Computed values

According to r2SCAN+rVV10//rev-vdW-DF2, iodine transfer from cyclo[C(CH<sub>3</sub>)(SiI)CHCHCHCH]* to the Sc/Si-terminated ScSi(010) surface (forming cyclo[C(CH<sub>3</sub>)(Si)CHCHCHCH]* + I*, axes c < a < b) (remark: not checked against measurements) has a reaction energy for separately adsorbed reactants and products of -2.71 eV.
At the r2SCAN with HSE06 band edges level, a platinum interstitial defect (Pt<sub>i</sub>) in ordered Sc<sub>0.125</sub>Al<sub>0.875</sub>N [No. 8] (atomically ordered alloy, growth limit most favourable to defect formation, platinum chemical potential of -0.39 eV measured from the element) (remark: a lower state may be missing; not converged with the cell's size; the host itself is unstable; the chemical potentials are unsure; not checked against measurements) shows a defect formation energy of the +1 charge state for E<sub>F</sub> at the valence band edge of 4.16 eV, a defect formation energy of the 0 charge state for E<sub>F</sub> at the valence band edge of 5.70 eV, a defect formation energy of the -1 charge state for E<sub>F</sub> at the valence band edge of 10.76 eV, a defect formation energy of the -2 charge state for E<sub>F</sub> at the valence band edge of 15.77 eV, a defect formation energy of the -3 charge state for E<sub>F</sub> at the valence band edge of 21.43 eV and a defect formation energy at mid-gap of 5.70 eV.
According to DFT-HSE06, a complex of a substitutional tungsten impurity at the hafnium site and a substitutional sulfur impurity at the oxygen site (WHf–SO) in monoclinic hafnium oxide (charge 0, spin 1, on the O site with 3 Hf at a mean 2.08 Å, about C1 symmetry, nucleus: Hf with 7 O at 2.04 to 2.23 Å, 3.49 Å from the atom with the most spin) (remark: hardly checked against measurements for such a metal; the isotropic part lacks core polarization) has an isotropic component of the ¹⁷⁷Hf hyperfine tensor of 5.53 MHz and a dipolar ¹⁷⁷Hf hyperfine coupling constant T (A∥ = a<sub>iso</sub> + 2T) of 0.27 MHz.
According to binary-encounter-Bethe (BEB) theory on G0W0 levels//ωB97X-D3(BJ), gaseous ReCl2 (name: rhenium dichloride) (remark: not checked against measurements) has a total electron-impact ionization cross section at the peak of 12.8 Å² and an electron energy at the ionization cross section maximum of 67 eV.
At the rev-vdW-DF2 level, Fe_Zr defect in a free-standing 1T-ZrS<sub>2</sub> monolayer (remark: not checked against measurements) shows a formation energy when neutral (from bcc Fe and hcp Zr) of 5.19 eV.
According to RPBE//rev-vdW-DF2, N2O adsorbed on Ru(0001) precovered with 1.9 (Cp) per nm² (1.59 nm² cell) (remark: the same calculation in rev-vdW-DF2 missed its lab check on clean surfaces) has a ΔE<sub>ads</sub> (negative for stable adsorption) of -0.33 eV.
According to DFT-r2SCAN, a Ga atom (neighbours O at 1.86, 1.89, 1.93 and 2.17 Å; H at 1.65 Å; nearest metal Ga at 3.16 Å; 1.65 Å from the defect) at an O vacancy holding one H (charge 0; as H on metal; the missing O was bonded to 2 In and 2 Ga; nearest metals Ga at 2.0 Å, Ga at 2.0 Å, In at 2.5 Å, In at 2.5 Å and In at 3.5 Å) in amorphous oxide with a metal composition of In:Ga:Zn = 2:3:1 (remark: a learned potential made the glass; this form is never the stable one in HSE06) has a site-projected s spin magnetisation (PAW sphere) of 0.016 electrons, a p spin population ρ<sub>p</sub> inside the atom's PAW sphere of 0.020 electrons and a n<sub>d</sub>↑ − n<sub>d</sub>↓ in the atom's PAW sphere of 0.003 electrons.
At the HISS level, C on Si's site next to interstitial Na in diamond cubic Si [Fd-3m] (net spin 1 μB at charge 0 and 0 μB at charge -1) (remark: one charge is never the lowest (negative U); the pair isn't bound at some charges; this method missed its lab check) shows an ε(-/0) − E<sub>v</sub> of 1.03 eV and an E<sub>c</sub> − ε(-/0) of 0.39 eV.
At the B3LYP-D4/C-PCM with no outer waters level, [Fe(C<sub>3</sub>H<sub>3</sub>O<sub>4</sub>)(H<sub>2</sub>O)<sub>5</sub>]+ in water (octahedral, quintet, ligand bound by 1 carboxyl O, protonated at carboxyl O; ligand, in any protonation state: malonate) shows a d(O–H) of the most positively charged hydrogen of 0.971 Å, a zero-point vibrational energy of 494.2 kJ mol⁻¹ and a coordination number of Fe of 6.
At the ωB97X-D3(BJ) level, gaseous RuH(hfac)(CO)2⁻ (doublet, anion of: dicarbonyl(hexafluoroacetylacetonato)hydridoruthenium) shows a Hirshfeld partial charge on ruthenium of 0.39 e, a charge from Hirshfeld population analysis on the lone H bound to the central Ru of -0.05 e, a q<sub>Hirshfeld</sub>(hfac) of -1.08 e, a q<sub>Hirshfeld</sub> per CO ligand of -0.13 e, a spin population (Hirshfeld) of the ruthenium atom of 0.01 and a Hirshfeld spin population ρ<sub>spin</sub> of the single-atom H substituent on the central Ru of 0.00.
According to DFT-r2SCAN, a complex of a substitutional magnesium impurity at the silicon site and a substitutional fluorine impurity at the oxygen site (MgSi–FO) in α-quartz silica [No. 154] (total spin moment of 1 μB in the +2 charge state and 0 μB in the +1 charge state) (remark: it has rearranged away from the named sites; the spin is unsure; one charge would lose its carrier to a band; such values missed their lab check) has an effective vibrational energy ħΩ of the charge +2 state along the +2/+1 configuration coordinate of 33 meV, a lattice relaxation energy in charge state +1, starting from the relaxed structure of charge state +2 of 1.47 eV, a Huang–Rhys factor for lattice relaxation after the charge-state change +2 → +1, evaluated in charge state +1 of 30, an effective vibrational energy ħΩ of the charge +1 state along the +2/+1 configuration coordinate of 42 meV and a PL FWHM (0 K, electron capture, initial charge +2) of 0.71 eV.
At the DFT-r2SCAN level, a complex of an aluminum-site vacancy and a substitutional silicon impurity at the aluminum site (VAl–SiAl) in wurtzite aluminum nitride [No. 186] (charge +1, C1 symmetry, atom: the defect's Si, with 4 N as neighbours) (remark: the ground state's spin is unsure) shows a largest eigenvalue of the on-site force-constant matrix (all other atoms held fixed) of 33.2 eV/Å², an on-site IFC (intermediate axis, other atoms fixed) of 29.7 eV/Å² and a self-force constant along the softest principal axis with the rest of the lattice frozen of 28.0 eV/Å².
At the DFT-r2SCAN level, H interstitial in an amorphous Sn-Zn mixed oxide (Sn:Zn = 1:1 by moles of metal) (q = -1, hydroxyl, d(O–Sn) = 2.06, 2.51 Å, d(O–Zn) = 2.11 Å, d(H···O) = 2.48 Å to the next O) (remark: a learned potential made the glass; this method's wavenumbers just missed their lab check) shows a harmonic vibrational frequency of the O-H stretch of 3497 cm^-1, an O-H bond length of 0.973 Å and a Bader charge of H of 0.54 e.
At the optB86b-vdW on r2SCAN geometries level, Li on Sc's site in ScAl [Pm-3m] (remark: not checked against measurements) shows a solution energy of Li relative to bulk Li and bulk Sc of 0.49 eV.
According to B2GP-PLYP-D3(BJ)//ωB97X-D3(BJ), gaseous Co(CO)(NO)(PMe3) (name: carbonyl(nitrosyl)(trimethylphosphine)cobalt) (remark: not checked against measurements; an electronic state is unsure) has a vertical ionization energy of 7.49 eV and an AIE of 7.23 eV.
According to DFT-HSE06, a Ga vacancy with added H near the interface of Al<sub>2</sub>O<sub>3</sub> on GaN(0001) (3.4 Å from the Al<sub>2</sub>O<sub>3</sub>/Ga-face GaN(0001) interface (interface 1), on the GaN side) (remark: one site in one model; the defect moves or rebonds away from this site) has a net spin moment, q = +3 of 1 Bohr magnetons, a nearest-neighbor distance of the H atom, to N, charge state +3 of 1.034 Å, a partial charge of the hydrogen atom from intrinsic atomic orbitals, charge state +3 of 0.29 e and a maximum Hirshfeld spin moment on a single atom (N), charge state +3 of 0.54 Bohr magnetons.